Computed values

monoclinic Ti2V2CN3 in #6 | HSE (remark: doubtful: it includes the strain energy of another functional's geometry) | enthalpy of formation -1.32 eV atom⁻¹